DFT results

We ran r²SCAN on RbWCl6 [R-3m] and found that its lattice constant a is 9.551 Å, its lattice constant c is 8.605 Å, its density is 3.532 g/cm³, its mean distance to the nearest neighbour is 2.477 Å and its shortest distance between two atoms is 2.329 Å.
We ran LDA on a (11-20)-oriented surface of SnSi$_3$CGe$_3$ [R3m] (9.6 Å thick) and found that its surface energy is 1.4 J/m².
We ran SevenNet-l3i5+D3(BJ) (machine-learned potential) on a 2D form of HBiSe$_2$O$_6$ [Cmc2$_1$] (number of layers: 1) and found that its formation energy is -0.9 eV per atom.
We ran HSE06 on GaAl$_3$AsPSb$_2$ [Cm] and found that its bulk modulus is 66 GPa.
When a (11-20)-oriented surface of Hf$_2$CBi [P6$_3$/mmc] (8.5 Å thick) is calculated with r²SCAN, the work function is 4.1 eV.
We ran N12 on Ce$_4$Rh$_{12}$Si [Im-3m] and found that its density of states within about 0.4 eV of the Fermi level is 1.233 states/eV per atom.
We ran GGA-PBEsol on a (110)-oriented surface of HfFePtAl [F-43m] (8.7 Å thick) and found that its work function is 4.4 eV.
We ran HSE06 on a (110)-oriented surface of Sr$_2$AgZn [P4/mmm] (8.2 Å thick) and found that its theoretical band gap is 0.0 eV.
We ran MS2 on Cu2HfSe2S [P21/m] and found that its mean electron effective mass is 0.52 electron masses.
We ran GGA-PBEsol on substitutional Ge on the Al site (Ge$_{\mathrm{Al}}$) in ReO3-type AlF$_3$ (1 of 16 replaced) and found that its substitution energy is 7.1 eV.
When substitutional O on the F site (O$_{\mathrm{F}}$) in ordered ReO3-type FeZrF$_6$ (4.17% O substitution) is calculated with OFR2, the density of states within about 0.4 eV of the Fermi level is 0.175 states/eV per atom, the spin polarisation near the Fermi level is -100 %, the net spin moment of the cell is 17 μB and the largest spin moment on one atom is 3.901 μB.
When a (100)-oriented surface of ordered Rb$_{0.5}$Li$_{0.5}$Cl [P4/nmm] (9.4 Å thick) is calculated with r²SCAN, the surface energy is 0.2 J/m².